DFT results

Calculations on a (3 3 1)-oriented surface of Lu-Sc-Rh compound LuScRh2 (space group Fm-3m) with r²SCAN yield a specific surface energy of 1.83 J m⁻².

With r²SCAN, we obtain for the (001) surface of β-ZrSi (space group Cmcm) a specific surface energy of 1.86 J m⁻².

With r²SCAN, we obtain for a (1 1 2)-oriented surface of Pt-Ga compound PtGa (space group P4/mmm) (remark: perhaps lowered by a distortion) a specific surface energy of 0.49 J m⁻².

With r²SCAN, we obtain for a (0001)-oriented surface of Sc3Hf2Sb3 (scandium hafnium antimonide) (space group P63/mcm) a specific surface energy of 1.30 J m⁻².

With r²SCAN, we obtain for a (1 0 3)-oriented surface of Fe4CoSi (iron cobalt silicide) (space group P4/mmm) a specific surface energy of 2.36 J m⁻².

With r²SCAN, we obtain for a (0 1 0)-oriented surface of SrCa2Ti2O7 (strontium calcium titanium oxide) (space group Cmc21) (remark: perhaps lowered by a distortion) a specific surface energy of 1.05 J m⁻².

With RPBE, we obtain for a (2 0 1)-oriented surface of BiPdS (bismuth palladium sulfide) (space group P213) a specific surface energy of 0.43 J m⁻².

Calculations on a (1 3 0)-oriented surface of Hf3N2 (hafnium nitride) (space group Immm) with r²SCAN yield a specific surface energy of 1.71 J m⁻².

With r²SCAN, we obtain for a (1 1 3)-oriented surface of Ca4SnN4 (calcium tin nitride) (space group P-1) (remark: may be polar) a specific surface energy of 1.27 J m⁻².

Calculations on the (10-11) surface of Cs4ZnP2 (space group R-3m) with r²SCAN yield a specific surface energy of 0.17 J m⁻².

Calculations on a (1 1 2)-oriented surface of CeRhSi3 (cerium rhodium silicide) (space group I4mm) with r²SCAN yield a specific surface energy of 1.36 J m⁻².

Calculations on a (1 1 1)-oriented surface of Ca-Mg-Cu compound Ca2MgCu2 (space group C2/c) with r²SCAN yield a specific surface energy of 0.81 J m⁻².

Calculations on a (0 0 1)-oriented surface of Ni-Zn-Ga compound NiZnGa4 (space group I4/mcm) (spin-restricted) with RPBE (remark: perhaps lowered by a distortion) yield a specific surface energy of 0.66 J m⁻².

Calculations on the (010) surface of Ba2SiTe4 (space group P21/m) with r²SCAN yield a specific surface energy of 0.25 J m⁻².

With r²SCAN, we obtain for a (1 0 1)-oriented surface of Cu7CdIn8Te16 (copper cadmium indium telluride) (space group I-4) a specific surface energy of 0.26 J m⁻².

Calculations on orthorhombic perovskite CaHfO3 (0 1 0) with r²SCAN yield a specific surface energy of 1.38 J m⁻².

With r2SCAN+rVV10, we obtain for MgGa2Te2Se2 (1 2 -1) (space group C2) a specific surface energy of 0.57 J m⁻².

With PBEsol, we obtain for the (015) surface of TiW2Re (space group Immm) a specific surface energy of 3.68 J m⁻².

Calculations on the (21-31) surface of Zr2NiAl3 (space group R-3m) with r2SCAN+rVV10 yield a specific surface energy of 2.25 J m⁻².

Calculations on a (1 3 1)-oriented surface of Ca-Mg-Cu compound CaMg3Cu (space group Cmmm) with r²SCAN yield a specific surface energy of 0.81 J m⁻².

Calculations on a (3 3 1)-oriented surface of Ni-Ta-Ga compound Ni2TaGa (space group Fm-3m) (spin-restricted) with r²SCAN yield a specific surface energy of 2.15 J m⁻².

Calculations on Cd2SnGeP4 (1 0 3) (space group I-4) with r²SCAN yield a specific surface energy of 0.75 J m⁻².

With r²SCAN, we obtain for the (501) surface of Nb4Ni4Si7 (space group I4/mmm) (no spin) a specific surface energy of 2.14 J m⁻².

With r²SCAN, we obtain for the (111) surface of NiGaGe (space group F-43m) (no spin) a specific surface energy of 1.10 J m⁻².